With DFT-HSE06, we obtain for Fr6Co2O5 in Cm a magnitude of the largest Co magnetic moment within atomic spheres of 2.40 μ_B and a magnitude of the largest O magnetic moment within atomic spheres of 0.15 μ_B. With DFT-HSE06, we obtain for FeHP2O7 in P2_1/c, no. 14 a magnitude of the largest Fe magnetic moment within atomic spheres of 4.07 μ_B.